First-principles data

crystal & symmetry & case & method & Seebeck coefficient (1e+18 cm⁻³ doping, 300 K) [μV K⁻¹] & Seebeck coefficient (1e+19 cm⁻³ doping, 300 K) [μV K⁻¹] & Seebeck coefficient (1e+20 cm⁻³ doping, 300 K) [μV K⁻¹] & Seebeck coefficient (1e+21 cm⁻³ doping, 300 K) [μV K⁻¹] \\
\hline
Ba$_5$BiSbO$_2$ & P4/mmm & mobile holes (h⁺) & HSE06 + SOC & 318 & 155 & 68 & 26 \\